[rev-vdW-DF2//r²SCAN+rVV10] bare amorphous Al2O3, reaction AlCl3(NH3)* + NH3(g) → AlCl3(NH3)2* at a top Al atom (originally bonded to 3 O), 1.11 nm² cell (remark: not checked against measurements; a state may be metastable; one patch of a glass that a learned potential made): ΔE_rxn for the ligand-uptake step = -0.85 eV
[RPBE//r²SCAN+rVV10] F-terminated m-HfO2(-111) (18.3 F nm⁻²), reaction Hf* + F* + C2H6(g) → Hf(C2H5)* + HF(g) at a top Hf atom (originally bonded to already come out onto the surface, 6.3 Å from its site, and has 6 F), for a reconstructed variant of the surface, lateral cell area 1.31 nm² (remark: not checked against measurements; the surface has many rebuilt forms, and lower ones may exist; the surface is metastable, as it has a lower form): ΔE_rxn for the ligand-uptake step = 2.50 eV
[HSE06-D3(BJ)//r²SCAN+rVV10] a-AlF3, reaction Al* + F* + HNMe2(g) → Al(NMe2)* + HF(g) at a top Al atom (originally bonded to 5 F), A = 1.39 nm² per surface cell (remark: not checked against measurements; one site of one small amorphous model): ΔE_rxn for the ligand-uptake step = 0.88 eV